DFT (PBEsol) gives HfTi₂O₆ (space group C2) an atomic volume of 20.9 Å3/atom.
PBE+D3(BJ) predicts that Cd₂SSe (space group P3m1) (under biaxial strain of -3.6% in the (0001) plane, other dimensions fixed) has a calculated electronic band gap of 0.77 eV.